Crystal; Space group; Case; Method; Remark; Result
CsKNaUCl6; F-43m; -; PBEsol+SOC; doubtful: the gap is so narrow that the bands may be inverted; electron effective mass 0.58 m_e
Ni3Au2CuSn6; P-31m; (10-10) facet, 12.2 Å thick; SevenNet-l3i5 (machine-learned potential); -; surface energy 0.75 J/m2
Sc4P3S; Cmmm; -; LDA; -; calculated band gap 0.00 eV
Au4Ag2Cd2Sn; C2/m; -; PET-OMat-S (machine-learned potential); -; volume 19.9 Å³/atom
PtTe; R-3m; Se substituting for Te, 1 in 26; r2SCAN; doubtful: it includes the strain energy of another functional's geometry; substitution energy 0.14 eV
ilmenite-type zinc metastannate; R-3; cobalt atom occupying a zinc lattice site, 1/8 substitution; TM; -; "net spin moment of the cell 3 μB; largest spin moment on one atom 2.643 μB"
CdCuBi4S8; C2/m; -; PBEsol; doubtful: the cell and its end members may not have kept one structure; energy of mixing from CuBi2S4 and CdBi2S4 in the C2/m structure 16.38 meV/atom
Hf3Zr2C3N2; Cm; hydrogen atom occupying a carbon lattice site (site 1 of 3), 1/9 substitution; r2SCAN; doubtful; substitution energy 1.85 eV
MnBiS2Br; C2/m; neutral missing manganese atom (next to 4 Br and 2 S), 30-atom cell, chemical potentials of the pure elements; revTPSS; "not the ground state; doubtful: it includes the strain energy of another functional's geometry"; formation energy 1.69 eV
chalcopyrite copper aluminum ditelluride; -; hafnium atom occupying an aluminum lattice site, Hf doping level: 10%; MS0; -; "net spin moment of the cell 1 μB; largest spin moment on one atom 0.571 μB"
Fe4As3PSe4; P1; -; r2SCAN; -; formation energy -0.22 eV/atom
WMn2Ga; P4/mmm; -; PBEsol+DMFT; -; "largest lasting moment of a d shell in the paramagnet 0.519 μB; largest instantaneous moment of a d shell 1.983 μB; mass enhancement of the quasiparticles 1.589"